1. TiAl2PbO6(001) surface (C2/c), film thickness 5.5 Å: PBEsol ionisation energy 6.06 eV
2. Al2GaSb3(010) surface (Cc), film thickness 13.0 Å: r2SCAN ionisation energy 4.96 eV
3. AuAsTe(001) surface (C2/m), film thickness 6.6 Å: r2SCAN ionisation energy 4.80 eV
4. KAuO2 (Cmcm), (100) surface, 4.3 Å film: WC ionisation energy 3.39 eV
5. RhSrKH6(110) surface (F-43m), film thickness 10.8 Å: HSE06 ionisation energy 5.91 eV
6. ordered HfS1.5Se0.5 (Pm), 2D slab, layer count 2: GAM (remark: doubtful) ionisation energy 5.88 eV
7. HfS2(001) surface (Fd-3m), film thickness 12.8 Å: HSE06 ionisation energy 6.45 eV
8. Cd3STe2(11-20) surface (P3m1), film thickness 4.4 Å: PBEsol ionisation energy 5.56 eV
9. CdGeO3 perovskite (Pnma), (001) surface, 10.5 Å film: HSE06 ionisation energy 7.50 eV
10. MnCs2F2Cl4(100) surface (I4/mmm), film thickness 13.8 Å: r2SCAN ionisation energy 6.87 eV
11. ordered CdS0.6Se0.2Te0.2(010) surface (Imm2), film thickness 8.5 Å: LDA ionisation energy 5.49 eV
12. WBa3O6(010) surface (C2/m), film thickness 9.1 Å: PBEsol ionisation energy 4.92 eV
13. Cu2AgPSe4(100) surface (I-42m), film thickness 11.4 Å: PBEsol ionisation energy 5.28 eV
14. ordered Mg0.5Zn0.5Se(100) surface (Pmn21), film thickness 4.1 Å: vdW-DF-cx ionisation energy 6.09 eV
15. ordered ZnS0.5Te0.5(11-20) surface (R3m), film thickness 8.1 Å: PBEsol ionisation energy 5.49 eV
16. tetragonal scheelite VBiO4(101) surface, film thickness 14.0 Å: HLE16 ionisation energy 7.55 eV
17. AlYO3(010) surface (Pmc21), film thickness 11.3 Å: r2SCAN ionisation energy 6.34 eV
18. GaFrS2(001) surface (C2/c), film thickness 10.9 Å: TASK ionisation energy 5.40 eV
19. AgScBaS2Se(110) surface (Cmcm), film thickness 7.7 Å: PBEsol ionisation energy 4.57 eV
20. ZnBeTe2(010) surface (Pmc21), film thickness 14.3 Å: PBEsol ionisation energy 5.08 eV
21. InSc2N3(100) surface (Pmmn), film thickness 9.6 Å: BEEF-vdW ionisation energy 4.28 eV
22. ordered BaSe0.5Te0.5(010) surface (Pmmn), film thickness 6.8 Å: SCAN+rVV10 ionisation energy 4.39 eV
23. Ge2ZrF8 (C2/m), 2D slab, layer count 3: LDA ionisation energy 7.31 eV
24. Si3Ge2Sn(100) surface (I-4m2), slab thickness 8.0 Å, H-passivated: LDA ionisation energy 4.46 eV